Q: What does SevenNet-l3i5+D3(BJ) (machine-learned potential) give for ordered Hf0.5Ti0.5O2 in P21/m (+2.4% uniaxial strain along [010])?
A: The volume is 10.9 Å³/atom.

Q: What does DFT-LDA give for the Co-Ni-Pd compound CoNi2Pd in P2/m?
A: The volume is 11.2 Å³/atom.

Task: estimate the DFT (PBEsol) result for a two-dimensional (2D) nanosheet of PtSSe.
Answer: calculated smallest direct gap 1.624 eV

Task: estimate the SevenNet-l3i5+D3(BJ) (machine-learned potential) result for Na2Sr2CS in P-6 (+1.5% uniaxial strain along [0001]).
Answer: volume 21.2 Å³/atom

Q: What does DFT (PBEsol) give for Ca5As3H in P63/mcm (+2% biaxial strain in the (0001) plane)?
A: The lattice constant a is 8.559 Å, the lattice constant c is 6.462 Å, the density is 3.452 g/cm³, the mean distance to the nearest neighbour is 2.846 Å, the shortest distance from Ca to its first shell of neighbours is 2.663 Å and the longest distance from Ca to its first shell of neighbours is 3.659 Å.

Task: estimate the revPBE result for a sheet of Mo3WS8 (remark: doubtful).
Answer: work function 5.67 eV

Q: What does AM05 give for ordered Cd0.25Zn0.75Te in Amm2 (+1.6% uniaxial strain along [001])?
A: The energy relative to the unstrained cell is 0.914 meV/atom and the uniaxial stress, positive in tension is 0.626 GPa.

Q: What does DFT (PBEsol) give for VNbO4 in I-4m2?
A: The lattice constant a is 3.858 Å, the lattice constant c is 9.635 Å, the density is 4.813 g/cm³, the mean distance to the nearest neighbour is 1.969 Å, the shortest distance from O to its first shell of neighbours is 1.967 Å and the longest distance from O to its first shell of neighbours is 2.022 Å.

Task: estimate the PBE+D3(BJ) result for Sn2GeSe6 in C2/m.
Answer: shortest distance from Ge to its first shell of neighbours 2.590 Å and longest distance from Ge to its first shell of neighbours 2.622 Å

Task: estimate the DFT (PBE) result for the Sc-Na-Sn compound ScNaSn in F-43m.
Answer: volume 26.0 Å³/atom

Task: estimate the PBE+D3(BJ) result for InVTe4 (indium vanadium telluride) in P2/m (+1.5% biaxial strain in the (001) plane).
Answer: longest distance from Te to its first shell of neighbours 2.962 Å and strain normal to the (001) plane -1.096 %

Q: What does r2SCAN+D3(BJ) give for Mo2VReS8 (molybdenum vanadium rhenium sulfide) in Pmm2 (+2.4% biaxial strain in the (010) plane)?
A: The volume is 18.1 Å³/atom.